compound & space group & method & result \\
\hline
Sc6CP2S3 & C2/m & r2SCAN & absorption of a small sphere in water (400 to 700 nm) 10 μm²/μm³; absorption of a small sphere in water (700 to 1350 nm) 16 μm²/μm³ \\
tetragonal BaScO2F & P4/mmm & r²SCAN with spin–orbit coupling & valence spin splitting 0.00 meV; valence spin splitting coefficient α 0.00 eV Å; conduction spin splitting 0.00 meV; conduction spin splitting coefficient α 0.00 eV Å \\
tetragonal Ca2MgRh4Ge3 & P-4m2 & r2SCAN & states at the Fermi level 0.37 per eV per atom \\
tetragonal La2TiAu3Ge4 & P-4m2 & r2SCAN & states at the Fermi level 0.42 per eV per atom \\
orthorhombic La3Rh2Cu2Ge4 & Immm & r2SCAN & field gradient Vzz (Rh) -3.06 ×10²¹ V/m²; field gradient's asymmetry (Rh) 0.19; field gradient Vzz (Cu) 5.85 ×10²¹ V/m²; field gradient's asymmetry (Cu) 0.38; quadrupole coupling size (Cu) 31.1 MHz; highest NQR line (Cu) 15.9 MHz \\
monoclinic YPdSi3 & P2/m & r2SCAN & interband ε2 (0.5 eV) 45; interband ε2 (0.75 eV) 33; interband ε2 (1 eV) 28; interband ε2 (1.25 eV) 21; interband ε2 (1.5 eV) 18; interband ε2 (2 eV) 18 \\
tetragonal ScTi2Pd9 & P4/mmm & r2SCAN & states at the Fermi level 0.16 per eV per atom \\
hexagonal Cu6AuSi & P-6m2 & r2SCAN & mean Bader basin volume (Cu) 11.2 Å³; mean Bader basin volume (Au) 17.5 Å³; mean Bader basin volume (Si) 14.4 Å³ \\